DFT results

## SrCaRu2O6 (I-42m), at 12 GPa
LDA results
net spin moment: 0.17 μB per atom

## SbFeO2F2 (C2/c), +2% biaxial strain in the (100) plane
LAK results
net spin moment: 0.00 μB per atom

## RuRhCo2 (P3m1)
revPBE results
net spin moment: 0.76 μB per atom

## FePtNi (P3m1), +2% biaxial strain in the (0001) plane
r2SCAN results
net spin moment: 1.34 μB per atom

## TaVSn2S6TeSe (P3m1), +2.4% biaxial strain parallel to (0001)
r2SCAN results
net spin moment: 0.15 μB per atom

## La2RuAlO6 (P4/mmm)
LAK results
remark: doubtful
net spin moment: 0.10 μB per atom

## CaMnAsBr (Pmm2)
r2SCAN results
remark: not the ground state
net spin moment: 1.25 μB per atom

## Na3FeTi7O17 (Cm)
PBE+U results
net spin moment: 0.18 μB per atom

## γ′-Ni4N, +1% biaxial strain parallel to (110)
PBEsol results
net spin moment: 0.28 μB per atom

## FeTi2Te3Se (Cm)
LAK results
net spin moment: 0.58 μB per atom

## Sc3Co4Ge4 (Immm)
PBE results
net spin moment: 0.00 μB per atom

## BaNiF4 (Cmc21), -1.5% uniaxial strain along [100]
PBEsol results
net spin moment: 0.33 μB per atom